Computed values

AuLuS<sub>2</sub> (space group R-3m) by r2SCAN+rVV10 -> mass density 7.36 g/cm3, E<sub>compound</sub> − E<sub>competing</sub> phases 54 meV/atom, E<sub>coh</sub> 5.06 eV atom⁻¹